Computed values

* HfPt₃S₈ in C2/m: rVV10 bulk modulus B 43 GPa
* Cu₃BiSe₄ in I4̄2m, Zr incorporated on the Bi sublattice (Zr(Bi)), 1/4 substitution: GGA-PBEsol substitution energy -2.31 eV
* HfTaS₂Se₂, Sb incorporated on the Hf sublattice (Sb(Hf)) in a sheet, 1/6 substitution: LDA (remark: doubtful) workfunction 5.15 eV
* Pt₄Cu₃Al in C2/m: PET-OMat-S (machine-learned potential) (remark: without LO-TO splitting) highest phonon wavenumber at q = 0 (without LO–TO splitting) 298 cm^-1
* Cu₃AlS₄ in I4̄2m: HSE DOS within ~0.4 eV of EF 0.506 states/eV per atom
* TiPdGe in P6̄2m: r²SCAN DOS within ~0.4 eV of EF 0.580 states/eV per atom
* (112̄0)-oriented Y₄CuZn₂Ga surface in R3̄m, 4.9 Å slab: GGA-PBEsol DOS within ~0.2 eV of EF 1.216 states/eV per atom
* La3Ga2Ge4 in C2/m, (110) surface, 12.0 Å film: GGA-PBEsol workfunction 3.60 eV